Calculated properties

Crystal; Case; Theory; Remark; XPS chemical shift of P 2p3/2 vs. P bonded to 3 H in PH3(g) (adsorbate-free surface work function added) [eV]; P 2p3/2 binding-energy shift excluding final-state relaxation, with the pre-adsorption surface work function added (reference: P bonded to 3 H in gas-phase PH3) [eV]; Final-state (FS) term of the P 2p3/2 CLS (ref. P bound to 3 H in PH3 gas, adsorbate-free surface WF added) [eV]
clean (0001) surface of cobalt; P atom (bonded to 3 H, and to 2 Co of the surface) of intact adsorbed PH3, coverage = 1.19/nm2; r2SCAN ΔSCF on r2SCAN+rVV10 geometries; "not checked against measurements; at best metastable, as a reacted form is lower"; -1.69; 2.09; -3.78